DFT results

BaPbSn2O6 (space group Pmm2, No. 25) (biaxially strained by +1% in the (100) plane) was studied in SevenNet-0 (machine-learned potential), where its volume equals 14.7 Å³ per atom. Pb3Sn3STe5 (space group Pmmm) (-0.75% uniaxial strain along [001]) was studied in r²SCAN, where its volume equals 32.3 Å³ per atom.